Calculated properties

1. cubic indium sesquioxide, point defect Al(In), q = 0, point group S₆: PBEsol at r2SCAN's lattice mean Al–O distance (defect Al to 6 O neighbours) 1.987 Å